DFT results

am-InGaZnO4, In atom (bonded to 6 O; 3.88 Å from the defect) at an O vacancy (charge +2; the missing O was bonded to 2 Ga and 1 Zn; nearest metals Zn at 1.9 Å, Ga at 2.1 Å, Ga at 2.7 Å, In at 3.6 Å and Ga at 3.8 Å)
functional: HSE06 on r²SCAN geometries
remark: such values missed their lab check, which had only other elements; a learned potential made the glass; includes a lasting rearrangement of the glass
C_Q(¹¹⁵In): 240 MHz